Simulation summary

We ran PBEsol on La4N2S3 [C2/c] (-3% [010] uniaxial strain) and found that its min. optical phonon freq. at Γ (imag. as negative) is 71.53 1/cm, its relative permittivity ε_r (electronic contribution, averaged over directions) is 7.275 and its long-wavelength index of refraction (isotropic average) is 2.697.